Calculated properties

At the r2SCAN level, trigonal ordered Ga<sub>0.5</sub>Al<sub>0.5</sub>N (P3m1, #156) (+0.5% biaxial strain in the (0001) plane) shows a V/N of 11 Å³/atom.
According to HSE06, tetragonal NbCrN<sub>2</sub> (P4/mmm, #123) (+3% uniaxial strain along [100]) has a theoretical bandgap energy of 0.0 eV.
According to rev-vdW-DF2, Ge2Ga2Te5 (P-3m1) (+3% biaxial strain in the (0001) plane) has a cell length a of 4.245 Å, a length of lattice vector c of 15.89 Å, a ρ<sub>calc</sub> of 6.179 g/cm³, a ⟨d<sub>NN</sub>⟩ of 2.879 Å, a shortest Ge nearest-neighbour distance of 2.937 Å and a distance from Ge to its farthest first-shell neighbor of 2.996 Å.
At the BLYP level, orthorhombic PtNi<sub>5</sub> (Cmmm, #65) (-1% uniaxial strain along [001]) shows a density of states within about 0.2 eV of the Fermi energy of 1.612 states/eV per atom, a spin polarisation of the electronic states near the Fermi level of -76.65 % and a highest spin magnetic moment among all atomic sites of 0.679 Bohr magnetons.
At the PBE level, rhombohedral NaAgCl<sub>2</sub> (R-3m, #166) shows an E<sub>form</sub> of -1.1 eV/atom.
At the PET-OMAD-S (machine-learned potential) level, tetragonal ZrCd<sub>2</sub> (I4/mmm, #139) (+3% biaxial strain in the (001) plane) shows a lowest ω<sub>opt</sub>(Γ) (< 0 if imaginary) of 104.1 1/cm.
At the PET-OMat-S (machine-learned potential) level, RuNi2AgAl4 (R-3m) shows a lowest ω<sub>opt</sub>(Γ) (< 0 if imaginary) of 82.05 1/cm.
According to PBE+U, tetragonal NiBi<sub>2</sub>O<sub>4</sub> (P4<sub>2</sub>/mbc, #135) has an E<sub>form</sub> of -1.5 eV/atom.
According to MACE-MPA-0 (machine-learned potential), orthorhombic SrPbZr<sub>2</sub>O<sub>6</sub> (Pmm2, #25) has a V/N of 15 Å³/atom.
According to LDA, Mg5S3Se2 (R3m) has an electron effective mass m* of 0.21 mₑ.
According to PBE+D3(BJ), MgSiO3 (C2/m) (+2% biaxial strain in the (001) plane) has a theoretical bandgap energy of 4.4 eV. In experiments on unstrained MgSiO3 (enstatite, Pbca), the band gap is 8.8 eV (300 K, normal-incidence specular reflectance).
At the PBEsol level, tetragonal TaAs (I4<sub>1</sub>md, #109) (-0.8% biaxial strain in the (001) plane) shows an out-of-plane strain normal to (001) of 0.870 %.